crystal, system, method, remark, "Ga 1s binding energy shift without final-state effects, relative to the Ga average in the defect-free film [eV]", "Ga 1s binding energy shift in the initial-state approximation, relative to the same atom without the defect [eV]"
InGaZnO4 with an amorphous structure, "Ga atom (with a share of the trapped electrons; neighbours O at 1.88, 1.89 and 1.91 Å; nearest metal In at 2.79 Å; 3.29 Å from the defect) at interstitial H (charge -1; as a hydroxyl; nearest metals Ga at 2.6 Å, Zn at 2.6 Å, Zn at 2.8 Å, In at 2.9 Å and In at 3.1 Å)", r²SCAN, "not checked against measurements; a learned potential made the glass; metals trap two of the electrons, and in HSE06 such forms are almost never as stable as charge +1; without the cell's charged background, about 0.2 eV higher per unit of positive charge; with the core hole its sign may differ", -0.01, 0.08